Cu5FeGa6O13 (P-6m2); r²SCAN+U; calculated band gap: 0.92 eV
YCoC (P4/mmm); r2SCAN; shear modulus: 73 GPa; Young's modulus: 186 GPa
La<sub>2</sub>NiO<sub>4</sub> (P4<sub>2</sub>/ncm), (113) face; r²SCAN+U; surface energy: 1.19 J/m²
Rh<sub>2</sub>O<sub>3</sub> (Immm); HSE06; calculated least direct gap: 0.92 eV [lab value: Rh2O3 (III, Pbca): band gap 1.2 eV]